First-principles data

| compound | symmetry | method | remark | energy of mixing from MgZr2In and MgHf2In in the P4/mmm structure [meV/atom] |
|---|---|---|---|---|
| ordered MgHf$_{1.5}$Zr$_{0.5}$In | Fmmm, No. 69 | MS0 | doubtful: it includes the strain energy of another functional's geometry | -1.214 |